DFT results

Formula  Space group  Method  Volume [Å³ per atom]
CaPt2ZnGa  I-4m2  r2SCAN meta-GGA  18.7
Rb2Sb3  Fmmm  r²SCAN+rVV10  41.5